Computed values

r2SCAN run on platinum indium arsenide Pt8In2As in P4/mmm, (001) surface, top layer half a plane of As, then 2 Pt finished: work function = 5.30 eV